Within HSE06, Cs2CaMnF6 (space group Fm-3m) is found to have a computed width of the largest electronic gap close to E_F of 5.950 eV, a computed energy of the lowest unoccupied state relative to the highest occupied state of 5.950 eV and a maximum site-projected spin moment of 4.502 μ_B. A bromine substitutional on silver (Br_Ag) in silver(I) tricyanomethanide (AgC4N3) (space group Ima2) (1 out of 4) was studied in r2SCAN+rVV10, where its substitution energy E_sub equals 1.19 eV.